First-principles data

[r2SCAN meta-GGA] ZnAg6Sb (space group P4/mmm): modulus of rigidity = 17.8 GPa, Young's modulus E = 50.1 GPa, Poisson's ratio = 0.41, density ρ = 9.65 g cm⁻³, inverse volume compressibility = 92.9 GPa, universal anisotropy = 4.0